DFT results

Formula, Symmetry, Method, Remark, K/μ, P-wave velocity V_P [km/s], Transverse wave speed c_T [km/s], Debye sound velocity v_D [km/s], T_D [K], "κ_ph,min [W/mK]"
Ag2Cr3NbS8, C2, DFT-r2SCAN, -, 3.66, 5.09, 2.28, 2.57, 286, 0.75
NbNi8, I4/mmm, DFT-r2SCAN, "metallic, and in good metals electrons carry most of the heat", 2.43, 6.10, 3.14, 3.52, 469, 1.4
Ca2Rh4ZnGe3, P-4m2, DFT-r2SCAN, "metallic, and in good metals electrons carry most of the heat", 3.22, 4.96, 2.32, 2.62, 299, 0.79
Cu2GeTe3, Cc, r2SCAN+rVV10, -, 2.23, 3.90, 2.06, 2.31, 231, 0.50
Bi3ScCr2O12, C2/c, DFT-r2SCAN, -, 2.04, 4.24, 2.31, 2.57, 320, 0.86
Ti6TaAl5, Cmmm, DFT-r2SCAN, "metallic, and in good metals electrons carry most of the heat", 2.66, 6.11, 3.06, 3.43, 403, 1.1
Sr2YPt4Zn3, P-4m2, DFT-r2SCAN, "metallic, and in good metals electrons carry most of the heat", 3.31, 3.55, 1.65, 1.86, 200, 0.50
LaRhP, P6_3/mmc, DFT-r2SCAN, "metallic, and in good metals electrons carry most of the heat", 3.32, 4.80, 2.23, 2.51, 272, 0.68
Ti3TeS5, P3m1, r2SCAN+rVV10, "metallic, and in good metals electrons carry most of the heat", 1.49, 4.39, 2.61, 2.89, 314, 0.71
NpB2O6, C2, r2SCAN+rVV10, -, 1.66, 4.32, 2.50, 2.77, 356, 0.96
SrAg2Sb2, P4/nmm, r2SCAN+rVV10, "metallic, and in good metals electrons carry most of the heat", 3.11, 3.53, 1.67, 1.88, 190, 0.44
Hf2Co2Ir2ZnIn, P-4m2, DFT-r2SCAN, "metallic, and in good metals electrons carry most of the heat", 2.46, 4.50, 2.31, 2.59, 309, 0.82